An isolated sheet of 3R-CNb$_2$S$_2$ (1L) was studied in optB88-vdW (remark: doubtful: it includes the strain energy of another functional's geometry), where its formation energy equals -1.06 eV/atom.
Within PBE, HfO$_8$Ti$_3$ (space group Immm, no. 71) is found to have a formation energy of -3.15 eV/atom.
A sheet of HfZrSe4 (space group C2/m) (1 layer) was studied in rev-vdW-DF2 (remark: doubtful: it includes the strain energy of another functional's geometry), where its formation energy equals -1.31 eV/atom.
Within PET-OMat-S+D3(BJ) (machine-learned potential), GeS$_4$Sn (space group P3m1, no. 156) is found to have a formation energy of -0.43 eV/atom.